formula & symmetry & system & method & result \\
\hline
WC & P-6m2 & WC-type structure, in tension along [10-10], other stresses relaxed & DFT (r2SCAN) & dilatation at 1% applied strain in tension 0.6 %; dilatation at 2.5% applied strain in tension 1.5 %; dilatation at 5% applied strain in tension 3.1 %; dilatation at 7.5% applied strain in tension 4.7 %; dilatation at 10% applied strain in tension 6.5 %; dilatation at 12.5% applied strain in tension 8.3 % \\
C & Fd-3m & under a constant hydrostatic pressure of 8 GPa, in shear on (111) along [11-2], other stresses relaxed, stress and strain counted from the hydrostatic state & DFT (r2SCAN) & relative volume change at 21% shear strain 1.0 %; relative volume change at 24.5% shear strain 1.1 %; relative volume change at 28% shear strain 1.4 %; relative volume change at 31.5% shear strain 1.7 %; relative volume change at 32.6% shear strain 1.9 %; relative volume change at 33.2% shear strain 2.0 % \\